Relaxed structures from a DFT study of interstitial Si at the Si core of the Lomer edge dislocation in SiC (F-43m)

They can include metastable forms and reference structures, such as a clean host or a free molecule. Learned potentials proposed many of the starting structures, and made any amorphous part.

The defect in the dipole's cell (C280Si281, charge +1, net moment 1 μB), relaxed in r2SCAN:
561
Lattice="15.3561 -15.482 -1.5404 15.3562 15.482 1.5401 0 0 12.3218" pbc="T T T"
Si 15.274 -13.831 -0.006
C 13.893 -12.653 -0.003
C 16.918 -12.733 -0.008
Si 15.74 -9.396 -0.002
Si 18.822 -9.445 0
Si 12.733 -9.316 -0.001
Si 9.728 -9.203 -0.002
C 14.273 -8.262 -0.001
C 17.312 -8.308 -0.001
C 20.427 -8.347 0.013
C 8.189 -8.189 -0.004
C 11.269 -8.202 -0.002
Si 6.647 -5.158 -0.007
Si 9.725 -5.155 -0.002
Si 12.735 -5.067 0.001
Si 15.739 -4.994 0.002
Si 18.826 -4.951 0.004
Si 21.968 -4.879 0.006
Si 25.119 -4.877 0.006
C 8.185 -4.169 -0.005
C 5.169 -4.062 -0.012
C 11.195 -4.049 0.002
C 14.175 -3.913 0.005
C 17.224 -3.866 0.003
C 20.344 -3.795 0.003
C 26.74 -3.794 0.003
C 23.542 -3.695 0.004
Si 6.97 -1.048 -0.021
Si 9.343 -1.011 0.016
Si 4.023 -0.786 -0.031
Si 12.268 -0.714 0.03
Si 1.058 -0.609 -0.006
Si 15.288 -0.595 0.005
Si 18.375 -0.521 0.002
Si 28.699 -0.525 -0.002
Si 21.557 -0.365 0.001
Si 25.524 -0.366 0
C 10.608 0.318 0.065
C 7.654 1.908 0.755
Si 5.953 1.294 1.381
C 15.043 -14.915 1.536
Si 14.063 -11.566 1.537
Si 17.107 -11.64 1.533
C 18.759 -10.572 1.531
C 15.657 -10.491 1.537
C 12.673 -10.371 1.538
Si 8.189 -7.178 1.537
Si 11.271 -7.182 1.539
Si 14.286 -7.194 1.54
Si 17.326 -7.196 1.541
Si 20.434 -7.201 1.55
C 6.642 -6.17 1.534
C 9.734 -6.169 1.538
C 12.777 -6.113 1.541
C 15.791 -6.086 1.542
C 18.869 -6.078 1.545
C 21.99 -6.038 1.548
Si 8.182 -3.169 1.534
Si 5.23 -3.026 1.529
Si 11.126 -3.01 1.543
Si 17.111 -2.765 1.544
Si 20.264 -2.669 1.543
Si 26.818 -2.669 1.542
Si 23.542 -2.537 1.543
C 6.756 -2.051 1.526
C 9.597 -2.035 1.541
C 3.87 -1.807 1.536
C 15.484 -1.68 1.546
C 18.573 -1.617 1.543
C 28.506 -1.62 1.54
C 21.777 -1.483 1.542
C 25.305 -1.483 1.541
Si 2.96 1.569 1.524
Si 13.414 1.597 1.547
Si 16.457 1.658 1.542
Si 19.457 1.757 1.54
Si 27.631 1.755 1.538
Si 22.259 2.087 1.539
Si 24.83 2.086 1.538
C 4.667 2.627 1.515
C 14.825 2.759 1.544
C 17.843 2.83 1.541
C 20.71 3.051 1.539
C 26.379 3.051 1.538
C 23.545 3.324 1.538
Si 12.933 6.051 1.549
Si 16.001 6.088 1.542
Si 19.003 6.166 1.538
Si 22.007 6.279 1.537
C 14.434 7.183 1.543
C 17.464 7.221 1.538
C 20.466 7.28 1.536
Si 18.987 10.405 1.533
Si 12.905 10.534 1.544
Si 15.984 10.481 1.538
C 14.501 11.613 1.539
C 17.543 11.555 1.533
Si 23.549 -7.199 1.555
Si 14.062 -2.836 1.551
C 12.475 -1.78 1.561
Si 10.357 1.485 1.556
C 8.663 2.618 1.565
C 11.752 2.68 1.553
Si 6.617 5.978 1.573
Si 9.803 6.005 1.579
C 8.201 7.121 1.556
C 11.331 7.156 1.555
C 5.848 0.361 3.031
Si 15.297 -13.828 3.076
C 13.908 -12.654 3.078
C 16.956 -12.732 3.074
Si 18.826 -9.451 3.075
Si 15.743 -9.398 3.078
Si 12.734 -9.317 3.079
Si 9.729 -9.204 3.078
C 20.436 -8.365 3.082
C 14.275 -8.263 3.079
C 17.315 -8.312 3.078
C 8.189 -8.19 3.076
C 11.27 -8.203 3.078
Si 6.649 -5.159 3.074
Si 9.725 -5.156 3.078
Si 12.735 -5.068 3.081
Si 15.739 -4.995 3.084
Si 18.825 -4.951 3.084
Si 21.968 -4.879 3.086
Si 25.119 -4.877 3.087
C 8.186 -4.168 3.074
C 5.173 -4.061 3.071
C 11.196 -4.051 3.081
C 14.175 -3.914 3.088
C 17.223 -3.866 3.084
C 20.344 -3.794 3.084
C 26.741 -3.794 3.084
C 23.542 -3.695 3.085
Si 7.025 -1.031 3.055
Si 9.34 -1.009 3.071
Si 4.131 -0.707 3.061
Si 12.23 -0.685 3.09
Si 1.093 -0.6 3.074
Si 15.275 -0.591 3.085
Si 18.37 -0.52 3.083
Si 28.713 -0.522 3.078
Si 21.556 -0.365 3.081
Si 25.529 -0.366 3.08
C 10.514 0.391 3.09
C 2.761 0.495 3.07
C 13.608 0.51 3.087
C 16.686 0.571 3.083
C 19.773 0.67 3.081
C 27.313 0.67 3.079
C 22.727 1.069 3.08
C 24.36 1.069 3.079
Si 8.285 3.618 3.145
Si 4.893 3.733 3.064
Si 11.53 3.777 3.1
Si 14.642 3.852 3.085
Si 17.676 3.918 3.08
Si 20.617 4.102 3.078
Si 26.475 4.102 3.078
Si 23.546 4.289 3.078
C 6.615 4.759 3.076
C 9.84 4.821 3.112
C 13.009 4.937 3.092
C 16.088 4.997 3.083
C 19.065 5.112 3.078
C 22.018 5.273 3.077
C 25.074 5.273 3.078
Si 11.31 8.295 3.096
Si 14.411 8.29 3.085
Si 17.447 8.286 3.078
Si 20.462 8.298 3.076
C 9.746 9.448 3.09
C 12.869 9.411 3.087
C 15.941 9.394 3.08
C 18.953 9.364 3.075
Si 17.649 12.627 3.08
Si 14.61 12.712 3.08
C 16.231 13.791 3.077
C 15.052 -14.913 4.617
Si 14.065 -11.566 4.618
Si 17.11 -11.638 4.615
C 18.754 -10.569 4.617
C 15.658 -10.492 4.618
C 12.674 -10.372 4.619
Si 8.189 -7.18 4.616
Si 11.271 -7.183 4.618
Si 14.285 -7.195 4.62
Si 17.326 -7.198 4.619
Si 20.434 -7.206 4.621
Si 23.544 -7.205 4.626
C 6.643 -6.173 4.614
C 9.734 -6.17 4.617
C 12.777 -6.114 4.62
C 15.792 -6.088 4.621
C 18.87 -6.081 4.621
C 21.989 -6.04 4.625
Si 8.188 -3.161 4.609
Si 5.246 -3.018 4.606
Si 11.124 -3.006 4.619
Si 14.053 -2.828 4.625
Si 17.107 -2.764 4.623
Si 20.262 -2.669 4.623
Si 26.823 -2.668 4.622
Si 23.542 -2.537 4.623
C 6.765 -2.038 4.601
C 9.604 -2.026 4.612
C 3.911 -1.774 4.604
C 12.457 -1.76 4.628
C 15.477 -1.676 4.625
C 18.569 -1.616 4.623
C 28.516 -1.617 4.62
C 21.776 -1.482 4.622
C 25.309 -1.482 4.621
Si 6.202 1.423 4.583
Si 10.17 1.44 4.636
Si 3.023 1.582 4.609
Si 13.353 1.593 4.628
Si 16.435 1.658 4.623
Si 19.449 1.757 4.621
Si 27.64 1.756 4.619
Si 22.257 2.086 4.619
Si 24.832 2.086 4.619
C 8.214 2.407 4.65
C 4.764 2.646 4.609
C 11.62 2.66 4.633
C 14.781 2.757 4.625
C 17.827 2.829 4.621
C 20.706 3.05 4.619
C 26.384 3.05 4.619
C 23.545 3.324 4.619
Si 6.628 5.934 4.627
Si 9.782 5.967 4.644
Si 12.922 6.048 4.632
Si 15.995 6.087 4.623
Si 19.001 6.165 4.618
Si 22.006 6.277 4.617
C 8.195 7.105 4.63
C 11.316 7.141 4.637
C 14.427 7.18 4.626
C 17.461 7.219 4.619
C 20.465 7.278 4.616
Si 18.99 10.406 4.615
Si 12.906 10.534 4.626
Si 15.987 10.482 4.622
C 14.505 11.615 4.622
C 17.548 11.556 4.62
C 8.188 -4.166 6.149
C 5.175 -4.061 6.145
Si 7.032 -1.04 6.145
Si 4.15 -0.698 6.14
C 5.879 0.369 6.13
Si 15.291 -13.829 6.158
C 13.904 -12.654 6.158
C 16.948 -12.732 6.156
Si 15.739 -9.397 6.158
Si 18.817 -9.447 6.157
Si 12.732 -9.317 6.159
Si 9.728 -9.204 6.158
C 20.424 -8.354 6.163
C 14.272 -8.262 6.16
C 17.31 -8.309 6.159
C 8.189 -8.19 6.157
C 11.268 -8.202 6.159
Si 6.651 -5.158 6.151
Si 9.726 -5.155 6.155
Si 12.735 -5.068 6.16
Si 15.738 -4.995 6.16
Si 18.825 -4.952 6.162
Si 21.967 -4.879 6.163
Si 25.118 -4.876 6.163
C 11.196 -4.05 6.159
C 14.173 -3.913 6.161
C 17.222 -3.866 6.162
C 20.343 -3.795 6.163
C 26.742 -3.793 6.162
C 23.542 -3.695 6.163
Si 9.336 -1.029 6.161
Si 12.216 -0.684 6.168
Si 1.103 -0.597 6.155
Si 15.267 -0.59 6.165
Si 18.366 -0.52 6.163
Si 28.718 -0.521 6.159
Si 21.555 -0.365 6.162
Si 25.53 -0.366 6.161
C 10.49 0.38 6.176
C 2.78 0.501 6.151
C 13.592 0.511 6.168
C 16.677 0.572 6.163
C 19.769 0.671 6.162
C 27.317 0.67 6.159
C 22.726 1.069 6.16
C 24.36 1.069 6.16
Si 8.194 3.583 6.189
Si 4.894 3.752 6.154
Si 11.486 3.762 6.174
Si 14.623 3.849 6.165
Si 17.668 3.918 6.161
Si 20.614 4.101 6.159
Si 26.475 4.101 6.159
Si 23.545 4.289 6.159
C 6.595 4.773 6.176
C 9.789 4.784 6.182
C 12.982 4.922 6.169
C 16.075 4.993 6.162
C 19.059 5.11 6.159
C 22.016 5.272 6.158
C 25.073 5.273 6.158
Si 11.302 8.287 6.169
Si 14.407 8.287 6.164
Si 17.445 8.284 6.158
Si 20.462 8.297 6.155
C 9.742 9.445 6.167
C 12.864 9.407 6.166
C 15.938 9.391 6.16
C 18.953 9.361 6.154
Si 17.672 12.644 6.152
Si 14.621 12.717 6.159
C 16.25 13.8 6.156
C 15.033 -14.918 7.697
Si 14.058 -11.565 7.699
Si 17.096 -11.638 7.697
C 18.743 -10.564 7.699
C 15.651 -10.489 7.698
C 12.67 -10.371 7.699
Si 8.189 -7.178 7.696
Si 11.27 -7.181 7.698
Si 14.284 -7.193 7.7
Si 17.323 -7.195 7.7
Si 20.432 -7.2 7.704
Si 23.544 -7.195 7.704
C 6.643 -6.17 7.692
C 9.734 -6.168 7.697
C 12.775 -6.112 7.701
C 15.79 -6.085 7.701
C 18.868 -6.079 7.703
C 21.988 -6.037 7.704
Si 8.186 -3.172 7.692
Si 5.239 -3.027 7.684
Si 11.126 -3.012 7.702
Si 14.057 -2.833 7.7
Si 17.108 -2.765 7.702
Si 20.262 -2.669 7.703
Si 26.82 -2.669 7.701
Si 23.541 -2.537 7.703
C 6.763 -2.054 7.683
C 9.601 -2.039 7.702
C 3.891 -1.796 7.665
C 12.467 -1.774 7.698
C 15.479 -1.679 7.703
C 18.57 -1.617 7.702
C 28.512 -1.618 7.699
C 21.776 -1.483 7.702
C 25.307 -1.483 7.701
Si 6.157 1.399 7.691
Si 10.194 1.422 7.73
Si 3.008 1.577 7.695
Si 13.357 1.588 7.71
Si 16.435 1.657 7.704
Si 19.448 1.757 7.702
Si 27.637 1.756 7.7
Si 22.256 2.086 7.7
Si 24.83 2.086 7.7
C 4.749 2.646 7.696
C 11.619 2.655 7.717
C 14.779 2.756 7.706
C 17.825 2.83 7.702
C 20.704 3.05 7.7
C 26.382 3.05 7.699
C 23.543 3.324 7.699
Si 6.608 5.962 7.698
Si 9.762 5.962 7.704
Si 12.912 6.04 7.707
Si 15.991 6.085 7.701
Si 18.999 6.164 7.698
Si 22.005 6.277 7.698
C 8.186 7.109 7.71
C 11.304 7.132 7.709
C 14.419 7.174 7.703
C 17.458 7.217 7.697
C 20.464 7.277 7.696
Si 18.993 10.406 7.69
Si 12.908 10.536 7.701
Si 15.989 10.483 7.694
C 14.508 11.616 7.698
C 17.552 11.559 7.687
C 8.198 2.402 7.779
Si 15.266 -13.833 9.238
C 13.889 -12.653 9.239
C 16.909 -12.732 9.236
Si 15.738 -9.395 9.238
Si 18.817 -9.442 9.239
Si 12.731 -9.316 9.239
Si 9.728 -9.203 9.239
C 14.271 -8.261 9.24
C 17.309 -8.306 9.24
C 20.427 -8.35 9.248
C 8.189 -8.188 9.237
C 11.268 -8.201 9.239
Si 6.649 -5.159 9.233
Si 9.726 -5.156 9.239
Si 12.735 -5.067 9.243
Si 15.738 -4.994 9.242
Si 18.825 -4.951 9.243
Si 21.967 -4.878 9.245
Si 25.118 -4.876 9.244
C 8.188 -4.169 9.236
C 5.171 -4.065 9.225
C 11.195 -4.048 9.245
C 14.173 -3.912 9.243
C 17.223 -3.866 9.243
C 20.344 -3.795 9.244
C 26.74 -3.794 9.242
C 23.542 -3.695 9.244
Si 7.005 -1.047 9.222
Si 9.341 -1.027 9.243
Si 4.087 -0.745 9.199
Si 12.25 -0.71 9.237
Si 1.078 -0.606 9.235
Si 15.28 -0.594 9.244
Si 18.371 -0.521 9.243
Si 28.707 -0.524 9.239
Si 21.556 -0.366 9.242
Si 25.526 -0.366 9.241
C 5.75 0.278 9.166
C 10.57 0.323 9.235
C 2.74 0.485 9.23
C 13.614 0.501 9.247
C 16.687 0.57 9.243
C 19.773 0.67 9.242
C 27.308 0.669 9.24
C 22.725 1.069 9.24
C 24.358 1.069 9.24
Si 4.862 3.744 9.238
Si 8.163 3.715 9.203
Si 14.629 3.848 9.246
Si 17.67 3.918 9.242
Si 20.614 4.102 9.24
Si 26.472 4.102 9.239
Si 23.544 4.289 9.239
C 16.078 4.994 9.242
C 19.06 5.111 9.239
C 22.016 5.273 9.238
C 25.072 5.274 9.239
Si 11.307 8.296 9.24
Si 14.408 8.289 9.238
Si 17.445 8.285 9.235
Si 20.462 8.298 9.234
C 9.743 9.449 9.244
C 12.867 9.411 9.239
C 15.939 9.392 9.233
C 18.953 9.362 9.23
Si 17.66 12.633 9.222
Si 14.617 12.714 9.237
C 16.243 13.796 9.233
Si 11.498 3.752 9.256
C 6.566 4.803 9.259
C 9.791 4.801 9.267
C 12.982 4.923 9.25
C 3.856 -1.823 10.742
Si 5.868 1.235 10.736
C 15.015 -14.921 10.777
Si 14.057 -11.565 10.779
Si 17.093 -11.639 10.776
C 18.749 -10.561 10.775
C 15.65 -10.487 10.778
C 12.67 -10.37 10.78
Si 8.189 -7.178 10.778
Si 11.271 -7.182 10.78
Si 14.285 -7.193 10.781
Si 17.324 -7.195 10.782
Si 20.433 -7.198 10.79
Si 23.549 -7.194 10.792
C 6.642 -6.17 10.775
C 9.734 -6.169 10.779
C 12.777 -6.113 10.782
C 15.79 -6.085 10.782
C 18.869 -6.078 10.785
C 21.99 -6.037 10.788
Si 8.184 -3.169 10.777
Si 5.226 -3.031 10.764
Si 11.123 -3.005 10.787
Si 14.059 -2.834 10.786
Si 17.111 -2.766 10.784
Si 20.264 -2.67 10.784
Si 26.817 -2.67 10.782
Si 23.541 -2.538 10.784
C 6.755 -2.057 10.76
C 9.593 -2.025 10.791
C 12.469 -1.771 10.791
C 15.485 -1.681 10.785
C 18.573 -1.618 10.783
C 28.503 -1.621 10.779
C 21.777 -1.483 10.783
C 25.304 -1.484 10.782
Si 10.395 1.298 10.821
Si 2.939 1.563 10.776
Si 13.403 1.58 10.791
Si 16.452 1.655 10.785
Si 19.454 1.756 10.782
Si 27.628 1.755 10.78
Si 22.256 2.086 10.78
Si 24.828 2.086 10.78
C 4.654 2.631 10.771
C 11.684 2.647 10.799
C 14.806 2.756 10.787
C 17.836 2.83 10.782
C 20.707 3.051 10.78
C 26.377 3.051 10.78
C 23.543 3.324 10.78
Si 6.617 5.98 10.797
Si 9.793 6.013 10.776
Si 12.926 6.052 10.782
Si 15.998 6.088 10.781
Si 19.002 6.166 10.778
Si 22.006 6.279 10.778
C 8.195 7.125 10.788
C 11.326 7.158 10.777
C 14.43 7.182 10.78
C 17.462 7.221 10.777
C 20.466 7.28 10.776
Si 18.987 10.403 10.77
Si 12.905 10.534 10.78
Si 15.984 10.479 10.772
C 14.502 11.613 10.777
C 17.541 11.55 10.762
Si 8.081 1.933 11.122
C 5.615 0.187 12.257
C 2.699 0.471 12.311
C 13.632 0.499 12.332
C 16.696 0.568 12.325
C 19.777 0.669 12.322
C 27.301 0.668 12.32
C 22.726 1.069 12.321
C 24.357 1.069 12.321
Si 4.864 3.737 12.318
Si 11.554 3.771 12.332
Si 14.651 3.851 12.326
Si 17.68 3.918 12.322
Si 20.618 4.102 12.32
Si 26.472 4.102 12.32
Si 23.545 4.29 12.32
C 9.886 4.899 12.317
C 13.017 4.94 12.324
C 16.092 4.999 12.322
C 19.067 5.113 12.319
C 22.018 5.275 12.319
C 25.072 5.274 12.319
Si 11.31 8.297 12.327
Si 14.411 8.29 12.322
Si 17.446 8.286 12.317
Si 20.461 8.299 12.316
C 9.746 9.449 12.328
C 12.868 9.411 12.323
C 15.94 9.394 12.317
C 18.953 9.364 12.314
Si 17.64 12.618 12.301
Si 14.607 12.71 12.318
C 16.225 13.787 12.314
C 6.596 4.831 12.359
Si 8.298 3.889 12.472
